Simulation summary

formula	symmetry	functional	binding energy of the lowest singlet exciton by the Bethe-Salpeter equation [eV]	height of the first bright exciton above the lowest singlet [meV]	separation of the lowest singlet from the first that isn't dark [meV]	total oscillator strength of the first bright exciton [per nm³]	best-polarised oscillator strength of the first bright exciton [per nm³]
KLiCdO2	#14	the Bethe-Salpeter equation (on r2SCAN's bands)	0.461	0.000	0.000	0.52	1.6